an O vacancy with added 2 F near the interface of amorphous La2O3 on amorphous SiO2, 0.5 Å into the amorphous La2O3 from interface 1 | DFT-r2SCAN (remark: one site in one model; a nearby site is lower; a lower state of another sort isn't counted; a lower structure may be missing; not checked against measurements) | binding energy (positive if bound) relative to 2 free F atoms (Fermi level at the VBM of amorphous La2O3): 10.25 eV
3C-SiC in F-43m, Mg on Si's site, 3C polytype, charge +1, spin 3/2, about Td symmetry, nucleus: Si with 4 C at 1.88 Å, 4.61 Å from the atom with the most spin, mean of 12 alike | PBEsol on HSE06 geometries (remark: the isotropic part lacks core polarization) | isotropic ²⁹Si hyperfine coupling a: 0.08 MHz | axial ²⁹Si hyperfine coupling b (A∥ = a + 2b): -0.42 MHz
reaction Rh(cod)(Cp)* → Rh(Cp)* + cod* on Rh(211) precovered with 7.3 CO per nm², 1.78 nm² cell, cod: 1,5-cyclooctadiene | r²SCAN+rVV10//rev-vdW-DF2 (remark: the same calculation in rev-vdW-DF2 missed its lab check on clean surfaces' barriers; the barrier may be far too high, as the path may not begin at the reactant's lowest pose; DFT didn't follow the whole path; the slab's lower magnetic state isn't used) | energy of the transition state relative to the gas-phase reactant: -1.64 eV
gallium(III) nitride (GaN), F–Li defect pair (F_N–Li_Ga), charge +1, spin 1/2, about Cs symmetry, nucleus: Ga with 4 N at 1.93 to 1.94 Å, 1.94 Å from the atom with the most spin | PBEsol on HSE06 geometries | quadrupole coupling eQVzz/h of ⁶⁹Ga: 4.92 MHz | net spin on the atom (in its Voronoi cell): 0.001 electrons
gaseous CoI3, name: cobalt triiodide | binary-encounter-Bethe (BEB) theory on G0W0 levels//ωB97X-D3(BJ) (remark: not checked against measurements) | total electron-impact ionization cross section at 70 eV: 19.1 Å² | total electron-impact ionization cross section at 100 eV: 17.8 Å² | total electron-impact ionization cross section at 200 eV: 13.6 Å² | total electron-impact ionization cross section at 500 eV: 7.86 Å² | total electron-impact ionization cross section at 1000 eV: 4.77 Å²
gas-phase abstraction Rh(EtCp)(cod) + OH → Rh(cyclo[CH2CH2CHCHCH2CHCHCH])(EtCp) + H2O, cod: 1,5-cyclooctadiene | PW6B95-D3(BJ)//ωB97X-D3(BJ) (remark: the same calculation in ωB97M-V missed its lab check on transition metals' reaction enthalpies) | reaction enthalpy at 298 K: -128.5 kJ/mol
tungsten mononitride (WN) in No. 221, Cl interstitial migration, Cl_N at rest (N ejected), p(HCl) = p(H2) = 1 bar, infinite dilution, compound formation suppressed | RPBE + harmonic transition-state theory on rescaled r²SCAN geometries and vibrations (remark: not checked against measurements; the lowest interstitial has a host atom off its site, which may take a high barrier to reach; in the undisturbed crystal it would dissolve less, bind to vacancies much more strongly and perhaps move faster; one saddle of the network is mostly a move of host atoms, with an assumed prefactor; a lower path may have been missed) | log10 of the permeability in atoms/(m s) (100 °C): -113.5 | log10 of the permeability in atoms/(m s) (400 °C): -55.6 | log10 of the permeability in atoms/(m s) (800 °C): -28.7
monoclinic ZrO2 in P21/c, Ti on Zr's site next to a vacancy of O, in its lowest form at each charge | DFT-HSE06 (remark: the supercell may bias an open shell's anisotropy; not checked against measurements) | slope of the formation energy with tensile biaxial strain in the (001) plane (charge 0): 43 meV/% | slope of the formation energy with tensile strain under uniaxial stress along [100] (charge 0): 8 meV/%
monoclinic (P21/c) ZrO2 with Y on 6.25% of the cation sites and V on 6.25% of the cation sites, stress-free, one quasi-random Zr28Y2V2O64 cell | r²SCAN+rVV10 | mean Bader charge of Y: 2.24 e | mean Bader charge of Zr: 2.68 e | mean Bader charge of V: 2.36 e | mean Bader charge of O: -1.32 e
siloxane-terminated α-quartz SiO2(0001) surface, Al atom (bonded to 3 Cl, and to O of the surface) of intact adsorbed AlCl3, surface coverage 0.70 nm⁻² | r²SCAN on r²SCAN+rVV10 geometries | Bader charge of Al (ground state): 2.40 e | Bader charge of Al (with the core hole, counting its charge): 2.60 e | adsorbate's gain of Bader electrons with the core hole (which overstates the charge transfer): 0.13
elementary step CH2C(O)O* + O* → CHC(O)O* + OH* on Pt(111) | rev-vdW-DF2 (remark: not checked against measurements) | reaction energy (each species adsorbed separately): -0.02 eV
CoAl in Pm-3m, in uniaxial strain normal to (110), lateral lattice held | RPBE | true tensile stress (at 1.2% tensile strain): 3.81 GPa | true tensile stress (at 3% tensile strain): 8.95 GPa | true tensile stress (at 6% tensile strain): 16.1 GPa | true tensile stress (at 9% tensile strain): 21.7 GPa | true tensile stress (at 12% tensile strain): 25.8 GPa
Al vacancy near the pseudomorphic Al0.5Ga0.5N/GaN(0001) interface, interface 2: N-polar GaN(000-1) in contact with Al0.5Ga0.5N, site 3.5 Å into Al0.5Ga0.5N with 4 N neighbours | TASK (remark: one site in one model; the same calculation in HSE06 missed its lab check) | transition level above valence band of GaN (0/-1): 0.72 eV | transition level above valence band of GaN (-1/-2): 1.17 eV | transition level above valence band of GaN (-2/-3): 1.58 eV
alpha-quartz GeO2 in P3121, Hf on Ge's site next to a vacancy of O, charge +2 | DFT-r2SCAN (remark: such values missed their lab check) | initial-state O 1s binding-energy shift from the perfect crystal (one atom 4.8 Å from the defect's centre): 2.69 eV | initial-state O 1s binding-energy shift from the perfect crystal (one atom 4.9 Å from the defect's centre): 1.57 eV | initial-state O 1s binding-energy shift from the perfect crystal (one atom 5.0 Å from the defect's centre): 1.65 eV | initial-state Ge 2p binding-energy shift from the perfect crystal (one atom 5.9 Å from the defect's centre): 1.45 eV | initial-state Ge 2p binding-energy shift from the perfect crystal (one atom 6.0 Å from the defect's centre): 1.41 eV
O at an interstitial site in amorphous In-Ga-Zn oxide (In:Ga:Zn = 10:1:1 at. ratio), average over sites | HSE06 + transition-state theory with r²SCAN prefactors (remark: a learned potential made the glass; not checked against measurements; it may sooner change its charge at most sites; a lower hop is often missed) | log10 of the lowest-barrier hop's rate per second (charge 0, the O-O bond passes to another pair of O, at 100 °C): -6.4 | log10 of the lowest-barrier hop's rate per second (charge 0, the O-O bond passes to another pair of O, at 250 °C): -0.8 | log10 of the lowest-barrier hop's rate per second (charge 0, the O-O bond passes to another pair of O, at 400 °C): 2.3
bixbyite indium(III) oxide in No. 206, Ga–Zn defect pair (Ga_In–Zn_In), charge 0, spin 1/2, on the In site with 6 O at a mean 2.18 Å and the In site with 6 O at a mean 2.19 Å, about C1 symmetry, nucleus: O with 1 Ga at 1.97 Å and 2 In at 2.20 to 2.23 Å, 2.74 Å from the atom with the most spin | DFT-HSE06 (remark: a lower, rearranged state exists) | principal ¹⁷O hyperfine value (smallest in size): 1.23 MHz | principal ¹⁷O hyperfine value (middle in size): 1.28 MHz | principal ¹⁷O hyperfine value (largest in size): -26.6 MHz | core-polarization part of the isotropic ¹⁷O hyperfine coupling: 7.83 MHz
amorphous GaZnO_x (Ga/Zn = 5/1), O atom (bonded to 3 Ga; 2.88 Å from the defect) at interstitial H (charge +1; as a hydroxyl; nearest metals Ga at 2.3 Å, Ga at 2.4 Å, Ga at 2.5 Å, Ga at 2.6 Å and Ga at 3.4 Å) | LAK on r²SCAN geometries (remark: such values missed their lab check; a learned potential made the glass; includes a lasting rearrangement of the glass) | quadrupole coupling C_Q of ¹⁷O: 6.08 MHz
a-Al2O3/a-InGaZn4O7 stack, In atom (bonded to 5 O at 2.07 to 2.25 Å; bonded to the added O; 0.6 Å into the amorphous InGaZn4O7 from the interface) at interstitial O (charge -2; 2.2 Å into the amorphous InGaZn4O7 from the interface) in a stack | DFT-HSE06 (remark: one small model of the interface; includes a wider rearrangement of the stack) | intrinsic-atomic-orbital (IAO) charge of In (ground state): 1.24 e
InGaZnO4 quenched into the amorphous state at 3 K ps⁻¹, Ga atom (bonded to 4 O at 1.81 to 1.96 Å), defect-free quenched configuration #6 | LAK on r²SCAN geometries (remark: such values missed their lab check; a learned potential made the glass) | quadrupole coupling C_Q of ⁷¹Ga: -26.0 MHz
clean cobalt (0001) surface, ordered monolayer of the thiol C12H26S (R-SH → RS* + ½ H2, R = dodecyl), 1-molecule cell, 3.81 molecules/nm² | rev-vdW-DF2 (remark: this kind of calculation missed its lab check) | monolayer thickness (from the uncoated surface's top atom to the molecules', not counting H): 11.8 Å
densified a-SiO2 with one extra Rh atom, charge q = +2, EF − E_VBM = Eg/2, mean of the per-cell minimum-energy sites | DFT-r2SCAN (remark: not checked against measurements; the glass is a bond-switching model) | solution energy (against bulk Rh): 5.48 eV | solution energy (against a free Rh atom): 0.07 eV
bare NiAl(110) surface, ordered monolayer of the thiol C12H10S (R-SH → RS* + ½ H2, R = biphenyl-4-yl), 2-molecule cell, 3.46 molecules/nm² | rev-vdW-DF2 | mean number of bonds to the surface: 3.5 per molecule | mean bond length from the molecule's S to the surface's Ni: 2.27 Å | mean bond length from the molecule's S to the surface's Al: 2.64 Å
tantalum mononitride (TaN) in No. 187, free-standing 1.3 nm thick (0001) film, 9-atomic-layer slab, Ta termination on both surfaces, ordered H overlayer adsorbed on the upper one at a coverage of 6.7 atoms/nm², 300 K, current ∥ [1-100] | PBEsol on rescaled r²SCAN geometries (remark: not checked against measurements; a slightly lower magnetic state may exist) | ballistic conductance per width: 5.49 G₀/nm | ballistic conductance per cross-sectional area: 0.329 ×10¹⁵ S/m² | ratio to the bulk's ballistic conductance per area: 7.10 | ratio to the bulk's conductivity (at the same constant relaxation time): 6.19
interstitial O close to the a-Al2O3/(-201)-oriented β-Ga2O3 interface, 3.1 Å into the amorphous Al2O3 from interface 1, bonded to 2 Al + 1 O at charge +2, bonded to 3 Al at charge -2, Fermi level at the VBM of β-Ga2O3, against O2 molecules | DFT-r2SCAN (remark: one site in one model; its depth differs with its charge; not checked against measurements) | formation energy (charge +2): -0.17 eV | formation energy (charge +1): -0.02 eV | formation energy (charge -1): 3.48 eV
amorphous In-Zn oxide (In:Zn = 2:1), In atom (bonded to 5 O; 2.95 Å from the defect) at interstitial H (charge -1; as H on metal; nearest metals In at 2.0 Å, In at 2.1 Å, In at 2.8 Å, In at 3.0 Å and Zn at 3.0 Å) | HSE06 on r²SCAN geometries (remark: such values missed their lab check, which had only other elements; a learned potential made the glass; usually not the lowest form at this charge; includes a lasting rearrangement of the glass) | quadrupole coupling C_Q of ¹¹⁵In: -155 MHz
a Ga dangling bond (backed by three N) near the interface of SiO2 on the polar faces of GaN, 0.7 Å into the GaN from interface 1, the Ga face, (0001), of GaN against SiO2, total charge 0, reaction: among the atoms of Ga-Cl + H2O, a step that breaks Ga-O, Ga-O and Ga-Cl and forms Ga-Cl, Ga-O and Ga-O | RPBE (remark: one path at one site in one model; a more direct path may be much lower; not checked against measurements) | forward barrier: 1.24 eV | reverse barrier: 1.52 eV
GaAs(110), with one OH on each top Ga and one H on each top As, band of the O-H stretch of OH bonded to Ga (2 modes per cell) at the reacting site after the step O-H* + MoO2Cl2 → O-MoO2Cl* + HCl, 1.4 nm² cell | r²SCAN+rVV10 (remark: not checked against measurements; the product may have lower forms) | infrared intensity (per cell, field normal to the surface): 39 km/mol
Br-terminated Ge(111) (one Br per surface Ge atom), etch step (*Ge)3GeBr + Br2(g) → (*Ge)2GeBr2 + *GeBr (Br2 breaking the Ge-Ge back bond), computational cell spanning 1.25 nm² in the surface plane | rev-vdW-DF2//r²SCAN+rVV10 (remark: not checked against measurements; other bonds change too) | reaction energy (from the separated reactants to the product): -0.20 eV
amorphous In-Ga oxide (In:Ga = 2:1), O atom (bonded to 4 In; 3.97 Å from the defect) at interstitial H (charge +1; as a hydroxyl; nearest metals Ga at 2.5 Å, In at 2.7 Å, In at 2.8 Å, Ga at 3.1 Å and In at 3.1 Å) | LAK on r²SCAN geometries (remark: such values missed their lab check; a learned potential made the glass; includes a lasting rearrangement of the glass) | quadrupole coupling C_Q of ¹⁷O: -3.46 MHz
bare β-Ga2O3(010), surface O atom (bonded to 2 Ga, and to Hf of the adsorbate; 0.5 Å above the adsorbate-free surface's top heavy atom) beside intact adsorbed HfCl4, coverage 0.73 per nm² | r²SCAN ΔSCF on r²SCAN+rVV10 geometries (remark: its lab check passed, but had no case like this; the surface is metastable, as it has a lower form; at best metastable, as a reacted form is lower; a bond of the surface opens) | core-level O 1s binding energy (from the vacuum level of the adsorbate-free surface, calibrated to one measured line): 537.25 eV | core-level O 1s binding-energy shift (relative to the substrate's own line): 0.91 eV | initial-state part of the O 1s shift (relative to the substrate's own line): 1.08 eV | final-state (screening) part of the O 1s shift (relative to the substrate's own line): -0.17 eV
fluorinated C-type Y2O3(111), 9.3 F per nm², etch step *YF2 + HF(g) → *YF2-F + H (on 1 O) (HF splitting its H-F bond), one Y whose initial neighbour distances are O 2.20, O 2.22, O 2.28, O 2.33, F 2.29, F 2.38 Å, in a 1.94 nm² cell | HSE06-D3(BJ)//r²SCAN+rVV10 (remark: one edge is a state of the slab's back; the surface has many forms, and lower ones may exist) | calculated gap of the thin slab with its surface states (before the step): 4.44 eV | highest occupied level of the slab (before the step, relative to vacuum): -6.30 eV | lowest unoccupied level of the slab (before the step, relative to vacuum): -1.87 eV | calculated gap of the thin slab with its surface states (with the products adsorbed): 4.43 eV
bare monoclinic-phase HfO2 (-111) substrate, N atom (bonded to 2 N, and to Hf of the surface) of intact adsorbed benzotriazole, surface coverage 0.76 nm⁻² | HSE06 ΔSCF on r²SCAN+rVV10 geometries (remark: not checked against measurements; at best metastable, as a reacted form is lower; less sure, as electrons probably drifted into a level that the hole pulls down) | core-level N 1s binding-energy shift (relative to N bonded to 2 N in gaseous benzotriazole): 0.93 eV